Computed values

* Fe8SeSTe6 (Amm2): DFT (PBEsol) (remark: doubtful: it includes the strain energy of another functional's geometry) mixing energy relative to Fe4STe3 and Fe4SeTe3 in the I4mm structure 2.123 meV per atom